r2SCAN+SOC predicts that GaZnTiCa (F-43m, #216) has an electronic DOS in a window of about ±0.2 eV centered on the Fermi energy of 0.633 states/eV per atom, a largest on-site spin moment of 1.020 Bohr magnetons and a maximum absolute local orbital moment of 0.019 Bohr magnetons.
optB88-vdW predicts that Heusler AlCu2Ti has an electronic DOS in a window of about ±0.2 eV centered on the Fermi energy of 0.454 states/eV per atom and an average Fermi velocity of 4.664 10⁵ m/s.
DFT (LDA) gives W2TiB2 (P4/mbm) an electronic DOS in a window of about ±0.2 eV centered on the Fermi energy of 0.229 states/eV per atom.
WC predicts that ZnGaCu (P4/nmm, #129) has an electronic DOS in a window of about ±0.2 eV centered on the Fermi energy of 0.321 states/eV per atom.
DFT (r2SCAN) predicts that orthorhombic WP2 (biaxially strained by -2% in the (100) plane) has an electronic DOS in a window of about ±0.2 eV centered on the Fermi energy of 0.178 states/eV per atom, an energy relative to the unstrained structure of 16.61 meV per atom and a ⟨σ∥⟩ (tension positive) of -9.239 GPa.
DFT (PBEsol) gives WNbO4 (Imm2) an electronic DOS in a window of about ±0.2 eV centered on the Fermi energy of 0.357 states/eV per atom.
DFT (PBEsol) predicts that AuPdO2 (P6_3/mmc, #194) has an electronic DOS in a window of about ±0.2 eV centered on the Fermi energy of 0.673 states/eV per atom.
hybrid DFT (HSE06) gives ordered GaAs0.4Sb0.6 (R-3m, #166) (lattice fixed to that of In5As2Sb3) (remark: doubtful: this method may have relaxed the cell to another structure than the given one) an electronic DOS in a window of about ±0.2 eV centered on the Fermi energy of 0.456 states/eV per atom.